Computed values

## an interstitial O2 molecule in amorphous In-Ga-Zn oxide (In:Ga:Zn = 1:1:2), charge -2, as a peroxide ion, with O bonded to Ga at 2.03 Å, Zn at 2.04 Å, and O bonded to Zn at 1.98 Å, Zn at 2.14 Å, Zn at 2.23 Å
r2SCAN meta-GGA results
remark: a learned potential made the glass
length of the O-O bond: 1.482 angstrom
highest harmonic vibrational frequency of the defect atoms (host fixed): 855 cm⁻¹
average Bader charge of those O atoms: -0.71 e

## O at an interstitial site in amorphous In-Ga-Zn oxide (In:Ga:Zn = 3:2:1 at. ratio), charge 0, as a peroxide ion, with O bonded to Ga at 1.97 Å, Ga at 2.02 Å, Zn at 2.15 Å, and O bonded to In at 2.18 Å, Zn at 2.24 Å
r2SCAN meta-GGA results
remark: a learned potential made the glass
length of the O-O bond: 1.495 angstrom
highest harmonic vibrational frequency of the defect atoms (host fixed): 861 cm⁻¹
average Bader charge of those O atoms: -0.72 e

## interstitial O2 molecule in a-GaZnO with Ga:Zn = 1:5, charge 0, as a triplet O2 molecule, with O bonded to Zn at 2.49 Å, and O bonded to no metal
r2SCAN meta-GGA results
remark: a learned potential made the glass
length of the O-O bond: 1.211 angstrom
highest harmonic vibrational frequency of the defect atoms (host fixed): 1545 cm⁻¹
average Bader charge of those O atoms: -0.06 e

## O2 molecule at an interstitial site in amorphous InGaZnO with an In:Ga:Zn ratio of 3:1:1, charge 0, as a triplet O2 molecule, with O bonded to In at 2.59 Å, and O bonded to no metal
r2SCAN meta-GGA results
remark: a learned potential made the glass
length of the O-O bond: 1.215 angstrom
highest harmonic vibrational frequency of the defect atoms (host fixed): 1487 cm⁻¹
average Bader charge of those O atoms: -0.08 e

## peroxide-type STH defect (q = +2) in a-InGaZnO (In/Ga/Zn = 1/3/2), charge +2, as a peroxide ion, with O bonded to Zn at 1.94 Å, Zn at 2.00 Å, and O bonded to Ga at 1.87 Å, Zn at 2.03 Å
r2SCAN meta-GGA results
remark: a learned potential made the glass; the holes would rather be in the valence band
length of the O-O bond: 1.496 angstrom
highest harmonic vibrational frequency of the defect atoms (host fixed): 846 cm⁻¹
average Bader charge of those O atoms: -0.70 e

## O2 molecule at an interstitial site in amorphous InGaZnO with an In:Ga:Zn ratio of 4:1:1, charge -2, as a peroxide ion, with O bonded to Zn at 2.10 Å, In at 2.38 Å, In at 2.46 Å, and O bonded to In at 2.14 Å, In at 2.19 Å, In at 2.54 Å
r2SCAN meta-GGA results
remark: a learned potential made the glass
length of the O-O bond: 1.490 angstrom
highest harmonic vibrational frequency of the defect atoms (host fixed): 864 cm⁻¹
average Bader charge of those O atoms: -0.73 e

## interstitial O in amorphous In-Ga-Zn oxide (In:Ga:Zn = 5:1:3), charge 0, as a peroxide ion, with O bonded to Zn at 2.02 Å, Zn at 2.10 Å, In at 2.23 Å, and O bonded to Zn at 2.00 Å, In at 2.31 Å
r2SCAN meta-GGA results
remark: a learned potential made the glass
length of the O-O bond: 1.479 angstrom
highest harmonic vibrational frequency of the defect atoms (host fixed): 864 cm⁻¹
average Bader charge of those O atoms: -0.71 e

## interstitial O2 molecule in a-GaZnO with Ga:Zn = 1:1, charge -1, as a superoxide ion, with O bonded to Ga at 2.14 Å, Zn at 2.33 Å, and O bonded to Ga at 2.03 Å, Ga at 2.16 Å
r2SCAN meta-GGA results
remark: a learned potential made the glass
length of the O-O bond: 1.320 angstrom
highest harmonic vibrational frequency of the defect atoms (host fixed): 1146 cm⁻¹
average Bader charge of those O atoms: -0.42 e

## O2 molecule at an interstitial site in amorphous InGaZnO with an In:Ga:Zn ratio of 1:4:1, charge 0, as a triplet O2 molecule, with O bonded to no metal, and O bonded to no metal
r2SCAN meta-GGA results
remark: a learned potential made the glass
length of the O-O bond: 1.209 angstrom
highest harmonic vibrational frequency of the defect atoms (host fixed): 1560 cm⁻¹
average Bader charge of those O atoms: -0.05 e

## molecule of O2 occupying an interstice of an amorphous InGaZnO4 network quenched at 270 kelvin per picosecond, charge -1, as a superoxide ion, with O bonded to In at 2.41 Å, In at 2.46 Å, and O bonded to In at 2.39 Å
r2SCAN meta-GGA results
remark: a learned potential made the glass
length of the O-O bond: 1.321 angstrom
highest harmonic vibrational frequency of the defect atoms (host fixed): 1172 cm⁻¹
average Bader charge of those O atoms: -0.38 e

## interstitial O in amorphous In-Ga-Zn oxide (In:Ga:Zn = 10:1:1), charge 0, as a peroxide ion, with O bonded to In at 2.29 Å, In at 2.37 Å, and O bonded to Zn at 2.07 Å, In at 2.18 Å, In at 2.30 Å
r2SCAN meta-GGA results
remark: a learned potential made the glass
length of the O-O bond: 1.521 angstrom
highest harmonic vibrational frequency of the defect atoms (host fixed): 821 cm⁻¹
average Bader charge of those O atoms: -0.71 e

## an interstitial O2 molecule in amorphous In-Ga-Zn oxide (In:Ga:Zn = 4:2:3), charge 0, as a triplet O2 molecule, with O bonded to no metal, and O bonded to In at 2.59 Å
r2SCAN meta-GGA results
remark: a learned potential made the glass
length of the O-O bond: 1.213 angstrom
highest harmonic vibrational frequency of the defect atoms (host fixed): 1498 cm⁻¹
average Bader charge of those O atoms: -0.08 e

## an interstitial O2 molecule in amorphous In2O3, charge -1, as a superoxide ion, with O bonded to In at 2.18 Å, In at 2.30 Å, and O bonded to In at 2.58 Å, In at 2.62 Å
r2SCAN meta-GGA results
remark: a learned potential made the glass
length of the O-O bond: 1.332 angstrom
highest harmonic vibrational frequency of the defect atoms (host fixed): 1113 cm⁻¹
average Bader charge of those O atoms: -0.42 e

## interstitial O2 molecule in a-InGaO with In:Ga = 3:1, charge 0, as a triplet O2 molecule, with O bonded to In at 2.64 Å, and O bonded to In at 2.51 Å, In at 2.51 Å
r2SCAN meta-GGA results
remark: a learned potential made the glass
length of the O-O bond: 1.227 angstrom
highest harmonic vibrational frequency of the defect atoms (host fixed): 1396 cm⁻¹
average Bader charge of those O atoms: -0.14 e

## amorphous indium zinc oxide (In:Zn = 5:1 in atomic ratio) with interstitial oxygen, charge 0, as a peroxide ion, with O bonded to In at 2.24 Å, In at 2.26 Å, In at 2.48 Å, and O bonded to Zn at 1.99 Å, In at 2.16 Å, In at 2.47 Å
r2SCAN meta-GGA results
remark: a learned potential made the glass
length of the O-O bond: 1.490 angstrom
highest harmonic vibrational frequency of the defect atoms (host fixed): 882 cm⁻¹
average Bader charge of those O atoms: -0.71 e

## O-O dimer formed by self-trapped holes (peroxide, defect charge +2) in a-Ga2O3, charge +2, as a peroxide ion, with O bonded to Ga at 1.94 Å, and O bonded to Ga at 1.93 Å, Ga at 1.93 Å
r2SCAN meta-GGA results
remark: a learned potential made the glass
length of the O-O bond: 1.492 angstrom
highest harmonic vibrational frequency of the defect atoms (host fixed): 872 cm⁻¹
average Bader charge of those O atoms: -0.71 e

## O2 molecule at an interstitial site in amorphous InGaZnO with an In:Ga:Zn ratio of 2:3:1, charge -1, as a superoxide ion, with O bonded to no metal, and O bonded to Ga at 2.11 Å, In at 2.43 Å
r2SCAN meta-GGA results
remark: a learned potential made the glass
length of the O-O bond: 1.321 angstrom
highest harmonic vibrational frequency of the defect atoms (host fixed): 1185 cm⁻¹
average Bader charge of those O atoms: -0.41 e

## amorphous indium zinc oxide (In:Zn = 2:1 in atomic ratio) with interstitial oxygen, charge 0, as a peroxide ion, with O bonded to In at 2.22 Å, In at 2.25 Å, and O bonded to In at 2.22 Å, In at 2.31 Å, Zn at 2.40 Å
r2SCAN meta-GGA results
remark: a learned potential made the glass
length of the O-O bond: 1.483 angstrom
highest harmonic vibrational frequency of the defect atoms (host fixed): 876 cm⁻¹
average Bader charge of those O atoms: -0.72 e

## O at an interstitial site in amorphous In-Ga-Zn oxide (In:Ga:Zn = 1:2:1 at. ratio), charge 0, as a peroxide ion, with O bonded to Ga at 1.87 Å, Zn at 2.22 Å, and O bonded to Zn at 1.96 Å, In at 2.15 Å
r2SCAN meta-GGA results
remark: a learned potential made the glass
length of the O-O bond: 1.482 angstrom
highest harmonic vibrational frequency of the defect atoms (host fixed): 882 cm⁻¹
average Bader charge of those O atoms: -0.71 e

## interstitial O2 molecule in a-InZnO with In:Zn = 1:1, charge -2, as a peroxide ion, with O bonded to Zn at 2.19 Å, Zn at 2.27 Å, Zn at 2.29 Å, and O bonded to In at 2.22 Å, In at 2.22 Å, In at 2.35 Å
r2SCAN meta-GGA results
remark: a learned potential made the glass
length of the O-O bond: 1.490 angstrom
highest harmonic vibrational frequency of the defect atoms (host fixed): 828 cm⁻¹
average Bader charge of those O atoms: -0.72 e

## an interstitial O2 molecule in amorphous In-Ga-Zn oxide (In:Ga:Zn = 5:1:6), charge 0, as a triplet O2 molecule, with O bonded to In at 2.64 Å, and O bonded to Zn at 2.29 Å, Zn at 2.38 Å
r2SCAN meta-GGA results
remark: a learned potential made the glass
length of the O-O bond: 1.221 angstrom
highest harmonic vibrational frequency of the defect atoms (host fixed): 1438 cm⁻¹
average Bader charge of those O atoms: -0.12 e

## an interstitial O2 molecule in amorphous In-Zn oxide (In:Zn = 1:3), charge -1, as a superoxide ion, with O bonded to Zn at 2.05 Å, Zn at 2.40 Å, and O bonded to Zn at 2.27 Å, In at 2.50 Å, In at 2.55 Å
r2SCAN meta-GGA results
remark: a learned potential made the glass
length of the O-O bond: 1.333 angstrom
highest harmonic vibrational frequency of the defect atoms (host fixed): 1108 cm⁻¹
average Bader charge of those O atoms: -0.43 e

## interstitial O2 molecule in a-InGaO with In:Ga = 2:1, charge -2, as a peroxide ion, with O bonded to Ga at 1.92 Å, Ga at 2.24 Å, In at 2.30 Å, and O bonded to In at 2.20 Å, In at 2.29 Å, In at 2.38 Å
r2SCAN meta-GGA results
remark: a learned potential made the glass
length of the O-O bond: 1.482 angstrom
highest harmonic vibrational frequency of the defect atoms (host fixed): 846 cm⁻¹
average Bader charge of those O atoms: -0.72 e

## O2 molecule at an interstitial site in amorphous InGaZnO with an In:Ga:Zn ratio of 1:3:6, charge -2, as a peroxide ion, with O bonded to Zn at 2.15 Å, Zn at 2.15 Å, In at 2.31 Å, and O bonded to Zn at 1.99 Å
r2SCAN meta-GGA results
remark: a learned potential made the glass
length of the O-O bond: 1.493 angstrom
highest harmonic vibrational frequency of the defect atoms (host fixed): 828 cm⁻¹
average Bader charge of those O atoms: -0.71 e